DFT results

r2SCAN gives Ag$_{2}$ZrF$_{6}$ (space group #136) an in-plane (ab) hole effective mass of 15 m_0 and a hole eff. mass (c direction) of 5.8 m_0. r2SCAN gives Ca$_{2}$Sn$_{3}$O$_{8}$ (space group #186) an electron density-of-states effective mass of 0.37 m_0, a CB effective density of states at room temperature of 5.6e+18 per cm³, an energy offset of the second conduction band from the first of 1.04 eV, a hole effective mass m$_{h}$* of 21 m_0, a valence-band density-of-states effective mass of 26 m_0 and a N$_{V}$ (300 K) of 3.3e+21 per cm³. r2SCAN predicts that La$_{3}$NiAl$_{4}$ (space group #59) has an imaginary part of the interband dielectric function at 0.5 eV of 57, an imaginary part of the interband dielectric function at 0.75 eV of 48, an imaginary part of the interband dielectric function at 1 eV of 33, an imaginary part of the interband dielectric function at 1.25 eV of 29, an imaginary part of the interband dielectric function at 1.5 eV of 28 and an imaginary part of the interband dielectric function at 2 eV of 23. r2SCAN gives LaNiRhGaAs (space group P4/nmm) an As 4s orbital occupancy per atom of 1.5, a band center ε_4s − E$_{F}$ of occupied As states of -11.64 eV, an As 4p orbital occupancy per atom of 3.7 and a band center ε_4p − E$_{F}$ of occupied As states of -4.00 eV. r2SCAN+rVV10 gives RbK2ZnCl5 (space group I4/mcm) an average Bader charge of Rb of 0.88 e, an average Bader charge of K of 0.86 e, an average Bader charge of Zn of 1.16 e and an average Bader charge of Cl of -0.75 e. r2SCAN+rVV10 shifted to the HSE06 gap gives Hg2OCl (space group C2/c) a refractive index at 589 nm for light polarized along b of 2.18, a refractive index at 589 nm in a direction 11° from the a axis of 2.27 and a refractive index n for 589 nm light polarised at 27° to the c axis of 2.71. As measured, it has a refractive index of 2.64 (terlinguaite, at 589 nm, biaxial crystal). r2SCAN predicts that YZr2Rh (space group P4mm) has a principal component of the electric field gradient at the yttrium site of -1.97 ×10²¹ V/m², a (V$_{xx}$ − V$_{yy}$)/V$_{zz}$ at the Y site of 0.00, a principal component of the electric field gradient at the rhodium site of -1.63 ×10²¹ V/m² and a (V$_{xx}$ − V$_{yy}$)/V$_{zz}$ at the Rh site of 0.00. r2SCAN gives CdZnS$_{2}$ (space group #31) an energy above the convex hull of 21 meV atom⁻¹, a cohesive energy E$_{c}$ of 2.99 eV/atom and a ρ$_{calc}$ of 4.50 g cm⁻³.